Calculated properties

LAK on r²SCAN geometries gives an O atom (bonded to 3 In and 1 Ga; to 2 In and 1 Ga without the defect; 2.93 Å from the defect) at an O vacancy holding one H (charge -1; as H on metal; the missing O was bonded to 3 In and 1 Ga; nearest metals In at 1.7 Å, Ga at 2.2 Å, In at 2.2 Å, Ga at 2.5 Å and Ga at 3.5 Å) in a-In-Ga-O (cation ratio In:Ga = 2:1) (remark: such values missed their lab check; a learned potential made the glass; metals trap two of the electrons, and in HSE06 such forms are almost never as stable as charge +1) a ¹⁷O QCC (C_Q) of 3.74 MHz. r²SCAN predicts that an iridium atom occupying a silicon lattice site in quartz (silica) (#154) (most stable configuration of each charge state) (remark: the supercell may bias an open shell's anisotropy; not checked against measurements) has a dE_f/dε_∥ ((001) biaxial strain, tension positive, charge state -1, E$_{F}$ = E$_{VBM}$) of 2 meV/%, a strain derivative of the defect formation energy for uniaxial stress along [100] (tensile strain positive), charge state -1, E$_{F}$ at the VBM, minimum over defect orientations of -51 meV/% and an upper limit over orientations of the formation energy vs. tensile strain slope, uniaxial stress along [100], charge -1, Fermi energy at the valence band edge of 29 meV/%. optB88-vdW//rev-vdW-DF2 predicts that the reaction cyclo[CH2CH2CH2CH2CH]* → cyclo[CH2CH2CH2CHCH]* + H* on Mo(110) (remark: the same calculation in rev-vdW-DF2 missed its lab check) has an activation energy from the adsorbed reactant of 0.25 eV. r²SCAN gives Mg on Hf's site next to N on O's site in monoclinic HfO2 (P21/c) (in its lowest form at each charge) (remark: not checked against measurements) a double donor level (2+/+) above E$_{v}$ of 1.22 eV, a linear pressure coefficient of ε(+2/+1) − E$_{VBM}$ of -8 meV/GPa and a pressure coefficient of the energy separation from the (+2/+1) level up to the CBM of 14 meV/GPa. scalar-relativistic r²SCAN predicts that an isolated pair of neutral Kr and Pd atoms (lowest electronic state found, classical scattering by the repulsive part of the potential, Pd striking Kr at rest, by laboratory energy) (remark: not checked against measurements) has a nuclear stopping cross section at 227 eV of 517 eV Å², a nuclear stopping cross section at 681 eV of 1010 eV Å², a nuclear stopping cross section at 2270 eV of 1890 eV Å² and a nuclear stopping cross section at 6810 eV of 2960 eV Å². a collision-limit estimate on CCSD(T)//PBE0-D3(BJ) with Lindemann falloff gives the gas-phase reaction MoOCl2 → MoCl2 + O (remark: not checked against measurements) an upper bound on the rate constant as log10(k/s⁻¹), 300 °C, 100 Pa N$_{2}$ of -44.7. r²SCAN-D4//ωB97X-D3(BJ) gives the gas-phase electron-impact dissociative ionization IrH$_{2}$F + e⁻ → H⁺ + IrHF + 2e⁻ (remark: not checked against measurements; a ground state's spin is unsure) a thermochemical threshold E$_{th}$(0 K) of 16.83 eV. transition-state theory on optB88-vdW//r²SCAN+rVV10 (no better than guessing on published processes) gives the initial uptake of tricarbonyl(2,3-dimethylbutadiene)ruthenium after the inhibitor acetic acid (100 Pa; a layer with a one-molecule gap in each cell wherever it stays) on bare TiN(100) versus amorphous Si3N4 with 4.3 NH2 and 4.3 NH per nm² (precursor at 10 Pa) (remark: r2SCAN+rVV10 missed its lab check on sticking probabilities; first steps on ideal surfaces, not a film's selectivity; one patch of a glass that a learned potential made; the limits are for a further step that takes 1 s or no time; the slab has a lower form; this approach missed its lab check on selectivity; uptake on Si3N4 is rough; uptake on TiN(100) may be too low) a lower-bound log₁₀ uptake-rate ratio, TiN(100)/Si$_{3}$N$_{4}$, at 150 °C of -2.2, a lower-bound log₁₀ uptake-rate ratio, TiN(100)/Si$_{3}$N$_{4}$, at 250 °C of -4.8, a lower-bound log₁₀ uptake-rate ratio, TiN(100)/Si$_{3}$N$_{4}$, at 350 °C of -6.3, an upper limit of the base-10 logarithm of the uptake rate on TiN(100) relative to Si$_{3}$N$_{4}$ at 150 °C of 10.7, an upper limit of the base-10 logarithm of the uptake rate on TiN(100) relative to Si$_{3}$N$_{4}$ at 250 °C of 8.2 and an upper limit of the base-10 logarithm of the uptake rate on TiN(100) relative to Si$_{3}$N$_{4}$ at 350 °C of 6.5. CCSD(T)//ωB97X-D3(BJ) gives the gas-phase electron-impact dissociative ionization SnF$_{4}$ + e⁻ → F⁺ + SnF$_{3}$ + 2e⁻ (remark: not checked against measurements) a thermochemical threshold E$_{th}$(0 K) of 22.00 eV. transition-state theory on rev-vdW-DF2//r²SCAN+rVV10 predicts that the reaction Hf(NMe2)4 → C8H23HfN4* + H* (by C-H scission, on the surface's metal atoms; Hf(NMe2)4 = tetrakis(dimethylamido)hafnium) at a full inhibitor layer of pyridine (bound by pyridine → C5H4N* + ½ H2; 4.5 per nm²), less one molecule per cell, on bare TiN(100) (1.78 nm² cell, gas at 10 Pa) (remark: not checked against measurements; a higher saddle may lie on the way; assumes that the H is carried off; its electronic state is in doubt; with estimated vibrations) has a log10(net TOF / s⁻¹) at 150 °C, without competing reactions of -29.7, a log10(net TOF / s⁻¹) at 250 °C, without competing reactions of -25.5 and a log10(net TOF / s⁻¹) at 350 °C, without competing reactions of -22.6. rev-vdW-DF2 gives the reaction of Co(CH$_{2}$CHCH$_{2}$)* with H* forming Co* and CH$_{3}$CHCH$_{2}$* on Co(0001) (remark: this method puts whole depositions too far uphill) a Δ$_{r}$E for separately adsorbed species of 0.14 eV. ωB97M-V//ωB97X-D3(BJ) gives the homogeneous gas-phase silylation step BCl$_{3}$ + SiH$_{4}$ → BCl$_{2}$SiH$_{3}$ + HCl (remark: not checked against measurements) a molar reaction enthalpy Δ$_{r}$H at T = 298 K of 94.2 kJ mol⁻¹, a Gibbs free energy of reaction at 100 °C and 1 bar of 81.2 kJ mol⁻¹, a Gibbs free energy of reaction at 200 °C and 1 bar of 77.9 kJ mol⁻¹, a Gibbs free energy of reaction at 300 °C and 1 bar of 74.5 kJ mol⁻¹ and a Gibbs free energy of reaction at 400 °C and 1 bar of 71.0 kJ mol⁻¹. r²SCAN gives Ge-site-doped SiGe (F-43m) with 2.2×10²⁰ In atoms per cm³ (0.926% of that sublattice) (ordered alloy, periodic dopants in charge state q = 0, undoped lattice parameters from r2SCAN, w/o SOC) (remark: the same calculation in HSE06 missed its lab check) an optical mass m$_{opt}$ of the pristine host in the rigid-band approximation (RBA) at equivalent hole doping of 0.288 m0 and an unscreened plasma frequency ħω_p (rigid-band model of the undoped host, same hole density) of 1.02 eV. PBEsol on r²SCAN geometries gives an interstitial Zn atom in densified a-SiO$_{2}$ (midgap Fermi level) (remark: not checked against measurements; the glass is a bond-switching model; no lower charge was tried) a charge state with the lowest formation energy of 0.00 e. HSE06 on r²SCAN geometries predicts that an O atom (bonded to 2 In and 2 Zn at 2.00 to 2.21 Å) in amorphous oxide with a metal composition of In:Ga:Zn = 4:2:3 (quenched sample no. 1, free of defects) (remark: such values missed their lab check; a learned potential made the glass) has a ¹⁷O QCC (C_Q) of 2.96 MHz. HSE06 on r²SCAN geometries gives an In atom (neighbours O at 2.08, 2.15, 2.16, 2.20, 2.23 and 2.28 Å; nearest metal In at 3.18 Å; 4.67 Å from the defect) at an O vacancy (charge +1; the missing O was bonded to 1 In and 3 Zn; nearest metals In at 1.8 Å, Zn at 1.9 Å, Zn at 2.2 Å, Zn at 2.6 Å and Zn at 3.3 Å) in amorphous In-Zn oxide (In:Zn = 1:1) (remark: a learned potential made the glass; it may ionize in a larger cell; this form is never the stable one in HSE06) a s-orbital spin population in the atom's PAW sphere of 0.003 electrons, a l = 1 projected spin population in the atom's PAW augmentation sphere of 0.003 electrons and a d contribution to the atomic spin moment inside the PAW sphere of 0.001 electrons. HSE06 on r²SCAN geometries gives an O atom (bonded to 1 Ga and 3 Zn; 2.73 Å from the defect) at interstitial H (charge -1; as H on metal; nearest metals Ga at 1.6 Å, Ga at 2.0 Å, Zn at 2.6 Å, Zn at 3.1 Å and In at 3.3 Å) in amorphous oxide with a metal composition of In:Ga:Zn = 2:1:3 (remark: such values missed their lab check; a learned potential made the glass; usually not the lowest form at this charge) a ¹⁷O QCC (C_Q) of 2.42 MHz. r²SCAN predicts that H_i in amorphous InGaZnO$_{4}$ generated with a cooling rate of 270 K/ps (average of O sites with first-shell composition In1Ga2) (remark: a learned potential made the glass; not checked against measurements) has a site energy relative to the O-site mean in charge state +1 of 0.15 eV. ωB97M-V//ωB97X-D3(BJ) gives gaseous CHCl2Br (name: bromodichloromethane) (remark: not checked against measurements; spin-contaminated) an E(neutral) − E(anion) at the optimised anion geometry (weakly bound fragments) of 3.75 eV. rev-vdW-DF2 predicts that BH* + * → B* + H* on Ru(10-15), with * a surface site (remark: not checked against measurements) has a Δ$_{r}$E for separately adsorbed species of -0.26 eV. LAK + Boltzmann transport with a constant mean free path predicts that Ge$_{6}$Lu$_{4}$Ru$_{7}$ (#229) (structure optimized with r2SCAN) (remark: the same calculation in r2SCAN missed its lab check; the mean Hall coefficient's sign depends on the scattering that is assumed) has an initial slope dρ_H/dB of the ordinary Hall resistivity at 295 K (negative if electron-like) of 1.97 ×10⁻¹⁰ m³/C. LAK with a full core hole on r²SCAN geometries gives an O atom (neighbours Ga at 1.89 Å (which has 4 O), Zn at 2.17 Å (4 O), In at 2.18 Å (5 O), In at 2.32 Å (5 O); 2.42 Å from the defect) at an O vacancy (charge +2; the missing O was bonded to 2 In, 1 Ga and 1 Zn; nearest metals Zn at 1.9 Å, In at 2.3 Å, In at 2.5 Å, Ga at 2.5 Å and Ga at 3.6 Å) in amorphous oxide with a metal composition of In:Ga:Zn = 10:1:1 (smeared by 1 eV, energy axis anchored to the peak position measured for ZnO) (remark: not checked against measurements; a learned potential made the glass) an O K-edge absorption cross section at the 1st of 3 peaks of 1.00 Mb, an O K-edge XANES peak height (absolute cross section, 2nd of 3 peaks) of 0.92 Mb and a maximum cross-section of the 3rd of 3 peaks in the O K-edge absorption spectrum of 0.52 Mb. PBEsol on r²SCAN+rVV10 geometries predicts that an MFM capacitor at V = 0 (film: Pca21 Hf$_{0.5}$Zr$_{0.5}$O$_{2}$ (001), both electrodes: TiN (111) with Ti termination) (8 cation planes thick, ordered alloy, rock-salt TiN strained to fit the film, abrupt single-domain model, polarization counted from cubic fluorite, with 1/2 F added for each outermost cation at its top interface, at the bottom electrode) (remark: the same calculation in r2SCAN+rVV10 missed its lab check; sensitive to spin; includes any change in the interface's bonding) has an n-type SBH difference between polarization states (away from minus toward the electrode) of 0.31 eV. ωB97M-V//PBE0-D3(BJ) gives the gas-phase reaction B(OMe)3 + HF → BF(OMe)2 + MeOH (remark: not checked against measurements; the barrier from the reactants' complex may be much higher) an enthalpy of activation at 298 K (one step, relative to separated reactants) of 66.2 kJ mol⁻¹, a G$_{TS}$ − ΣG(separated reactants) at 298 K and 1 bar, one step of 107 kJ mol⁻¹, a G$_{TS}$ − ΣG(separated reactants) at 500 K and 1 bar, one step of 135 kJ mol⁻¹ and a G$_{TS}$ − ΣG(separated reactants) at 700 K and 1 bar, one step of 163 kJ mol⁻¹.